{"formula": "amorphous InGaZnO4 quenched at 270 K/ps", "case": "O atom (bonded to 3 In and 1 Ga; 2.39 Å from the defect) at an O vacancy (charge +2; the missing O was bonded to 1 In and 2 Ga; nearest metals Ga at 2.1 Å, In at 2.2 Å, Ga at 2.4 Å, Zn at 3.0 Å and Ga at 3.0 Å)", "xc": "LAK on r2SCAN geometries", "remark": "such values missed their lab check; a learned potential made the glass; includes a lasting rearrangement of the glass", "quadrupole coupling C_Q of ¹⁷O [MHz]": -1.79}